Crystal, Space group, Case, Functional, Result
InGa3Se3S, #156, -, PBE+D3(BJ), calculated width of the largest electronic gap close to E_F 0.734 eV; calculated highest occupied to lowest unoccupied eigenvalue gap 0.734 eV
Hf4ZrTi2IrSi8, #6, "Na_Hf (site 3 of 4), doped with 12.5% sodium", GGA-PBEsol, density of electronic states g(E) within roughly 0.4 eV on either side of the Fermi level 0.409 states/eV per atom